Calculated properties

Compound & Case & Theory & Remark & net growth per cycle (GPC) of Mo at 400 °C [atoms/nm²] \\
\hline
thermal Mo ALD on Mo(111) using sequential pulses of CpMo(CO)2(allyl), O$_3$ and H$_2$ & doses: 10 Pa for 2 s then 100 Pa for 10 s then 100 Pa for 10 s, with 5 s purges & a mean-field microkinetic model on r²SCAN+rVV10//rev-vdW-DF2 (worse than guessing on published processes) & this model missed its lab check; the precursor already loosens a ligand as it lands; the model has no sink for the precursor's carbon, so any that stays limits growth; saturation is unsure, as dense layers rebuild the surface; self-limited growth & 1.7 \\